Crystal; Space group; experimental value; Method; Theoretical band gap [eV]
Ba2MgB2O6; No. 166; -; DFT-HSE06; 6.55
gallium arsenate; No. 20; -; DFT-HSE06; 5.50
stannite ZnCu2SiTe4; -; band gap = 1.47 eV (stannite, 300 K, direct); DFT-HSE06; 1.02
HfSiO4; I41/amd; HfSiO4 (amorphous): band gap = 6.0 eV; evGW0; 8.60
NbS2BrCl; P-1; -; DFT-HSE06; 2.43
IrY3O6; No. 148; -; DFT-HSE06; 3.85
NiAuF6; P-1; -; DFT-HSE06; 1.79
arsenopyrite-type RuSbS; -; -; TASK; 1.09